compound  space group  case  functional  remark  result
CoAl  Pm-3m  under a constant hydrostatic pressure of 4 GPa, in shear on (110) along [001], other stresses relaxed, stress and strain counted from the hydrostatic state  DFT-r2SCAN  run without spin, though a magnetic state lies lower at the highest stress  change in volume when sheared to 1.4% strain 0.0 %; change in volume when sheared to 3.5% strain 0.1 %; change in volume when sheared to 7% strain 0.4 %; change in volume when sheared to 10.5% strain 0.8 %; change in volume when sheared to 14% strain 1.4 %; change in volume when sheared to 17.5% strain 2.2 %
cassiterite (stannic oxide)  -  Cd-for-Sn substitution (CdSn), charge -1, spin 1/2, about C2h symmetry, nucleus: Sn with 6 O at 2.06 to 2.07 Å, 4.21 Å from the atom with the most spin, mean of 4 alike  PBEsol on HSE06 geometries  -  net unpaired spin inside the atomic Voronoi polyhedron 0.000 electrons
near-interface O vacancy in SiO2/GaN(1-100)  -  0.7 Å into the amorphous SiO2 from interface 1, total charge 0, reaction: the O vacancy + H2 → 2 H on its cations  r2SCAN+rVV10 + transition-state theory with a kT/h prefactor  one path at one site in one model; an end point may not be fully relaxed; more than one step, with one saddle converged; not checked against measurements  decadic logarithm of the forward rate constant in 1/s, corrected for zero-point energy, at 125 °C -8.3; decadic logarithm of the forward rate constant in 1/s, corrected for zero-point energy, at 400 °C 0.6
wurtzite-phase AlN(0001) layer between two platinum (111) contacts held at the same potential  -  8 cation planes thick, fcc Pt strained to fit the film, abrupt single-domain model, with 1/3 N removed and 1/3 O added for each outermost cation at its top interface, polarized away from the top interface  LDA on r2SCAN+rVV10 geometries  not checked against measurements; an electrode reconstructed; an electrode reconstructed in the reference capacitor; includes any change in the interface's reconstruction  uncorrected N-exchange energy of the interface with respect to the stoichiometric interface, N2 and O2 at 0 K -3.48 eV per N replaced
an isolated pair of neutral Ta and Pb atoms  -  lowest electronic state found, spin-unrestricted  scalar-relativistic MP2  less sure, as one determinant describes the pair poorly; unlike r2SCAN's  N↑ − N↓ at 1.6 Å separation 1
Mo(110)/m-HfO2(010)/Mo(110) MIM structure with 5.6 added oxygen atoms per nm²  -  N on O's site (1.7 Å into the monoclinic HfO2(010) from the electrode's outer plane; nearest its centre are N at 0.0 Å, Mo at 1.9 Å and Hf at 2.1 Å) in a stack  PBEsol on r2SCAN geometries  atoms' shifts narrowly missed their lab check; one small model of the interface  initial-state O 1s BE with the defect minus that without it, for one atom 3.6 Å from the defect center -0.01 eV; initial-state O 1s BE with the defect minus that without it, for one atom 3.8 Å from the defect center -0.04 eV
(101)-oriented alpha-cristobalite SiO2 with 4.9 Q3 Si-OH surface sites per nm²  -  band of the O-H stretch of weakly hydrogen-bonded OH bonded to Si (one mode per cell) at the reacting site before the step O-SiMe3* + SiH2(NEt2)2 → O-SiH2(NEt2)* + SiMe3(NEt2) (earlier: SiMe3(NMe2) binds at O-H and loses NMe2 as HNMe2), slab model with a cell area of 1.6 nm²  r2SCAN+rVV10  such values missed their lab check in r2SCAN+rVV10; rough for a hydrogen-bonded group  0→1 transition wavenumber (Morse oscillator estimate) 3497 cm^-1
chlorine-covered germanium (001) 2×1 surface  -  reaction P(SiH3)3(g) + Cl* → P(SiH3)2* + SiH3Cl(g) (exchange with a surface group; the two bonds swap partners) at a surface Ge atom, 2.56 nm² simulation cell  ωB97M-V//r2SCAN+rVV10  not checked against measurements; includes a rearrangement after desorption  max(E_j − E_i) over all states i and later states j of the reaction path, including the desorbed state 0.57 eV
reaction SiH2Cl2* → SiHCl2* + H* on Si-terminated CoSi2(111) precovered with 2.7 Me-amd per nm²  -  1.49 nm² cell, Me-amd: N,N'-dimethylacetamidinate  r2SCAN+rVV10//rev-vdW-DF2  the same calculation in rev-vdW-DF2 missed its lab check on clean surfaces' barriers; the layer has a lower arrangement that the search missed; any barrier to entering the layer is left out  E_a,app (from the gas-phase reactant) -0.41 eV
surface-hydroxylated m-HfO2(-111) (2.3 OH_t and 2.3 OH_br per nm²)  -  surface Hf atom (bonded to 6 O, and to O of the adsorbate; 1.5 Å below the adsorbate-free surface's top heavy atom; one of 2 alike) beside intact adsorbed Hf(OtBu)4, adsorbed at a surface density of 0.57 × 10¹⁴ per cm²  r2SCAN+rVV10  -  smallest bonded Hf–O distance 2.02 angstrom; length of the longest hafnium–oxygen bond 2.23 angstrom; distance from surface Hf to the bonded O atom of the adsorbate 2.17 angstrom
the first intermediate in the aqueous cleavage of the Si-H bond of Si(CH3)3-H (a cluster model of hydrogen-rich SiC or SiCO) by F⁻  -  3 further explicit waters, etchant at 1 mol/L, associative path; at this point: adduct  ωB97M-V/SMD//B3LYP-D4  -  Wiberg bond order (WBO) of the silicon–hydrogen bond to the leaving group 0.68; intrinsic atomic orbital partial charge on the central silicon atom 1.30 e; charge of the departing H atom in the intrinsic atomic orbital basis -0.34 e; Si-F WBO (newly formed bond) 0.27
beta-gallia  -  Mg-for-Ga substitution next to a Ga self-interstitial (Mg_Ga–Ga_i), global-minimum configuration found for each charge state  DFT-HSE06  a charge isn't stable at this strain; not checked against measurements  Fermi level above E_V at which the stable charge state changes between +2 and 0, with +2% biaxial strain in the (001) plane 4.037 eV